Simulation summary

## RuF₅ adsorbed on Ru/Si-terminated CsCl-type RuSi(110) precovered with 10.3 F per nm², A = 0.97 nm²
rev-vdW-DF2 results
remark: the surface itself rearranges; the layer rearranges into a lower form than its reference; an adsorbed state may be short-lived; the layer has a lower arrangement that the search missed; the search may have missed a lower arrangement of the layer; may include a further rebuilding of the surface; the layer is metastable
shortest interfacial Ru–Si bond, adsorbate Ru to surface Si: 2.45 Å
nearest-neighbor distance from adsorbate Ru to surface Ru: 2.94 Å
shortest interfacial F–Si bond, adsorbate F to surface Si: 1.66 Å
shortest interfacial F–Ru bond, adsorbate F to surface Ru: 2.09 Å
longest Ru-F bond length in the adsorbate: 2.18 Å